First-principles data

crystal  space group  case  theory  remark  result
zinc-blende ZnSe  F-43m  interstitial Si  HSE06 hybrid DFT  a lower state may be missing; the guest may have taken a host atom's site; this method missed its lab check  maximum stable charge state 4 e
Si  -  (Sb$_\text{Si}$ + C$_\text{i}$) complex, Cs geometry, charge q = +1  HSE06 at r2SCAN's lattice  -  average C–Si bond length (2 bonds of the defect C, 64-site supercell, single k-point) 1.748 Å
unfunctionalized a-InGaZnO$_{4}$  -  reaction MoO2Cl2 → MoO2Cl* + Cl* (dissociative adsorption), periodic cell with a 1.16 nm² cross section  r2SCAN+rVV10  one patch of a glass that a learned potential made  new Mo-O bond length in the product 2.16 Å; new Cl-Zn bond length in the product 2.33 Å
2H-MoSe$_{2}$  -  P$_\text{Mo}$  r2SCAN+rVV10 with HSE06 band edges  a further charge may be stable; this method missed its lab check  maximum stable charge state 0.00 e; lowest charge state that is stable -1 e